The band of the O-H stretch of weakly hydrogen-bonded OH bonded to Si (the higher in wavenumber of 2 such; 2 modes per cell) at the reacting site after the step O-Ru(C5H5)* + HCOOH → O-Ru(O2CH)* + CpH (earlier: RuCp2 binds at O-H and loses Cp as CpH) on α-cristobalite SiO2(101) surface with 4.9 single silanol groups per nm² (1.6 nm² cell) was studied in rev-vdW-DF2 (remark: not checked against measurements; the product may have lower forms), where its I_IR per cell (E ⊥ surface) equals 25 km/mol.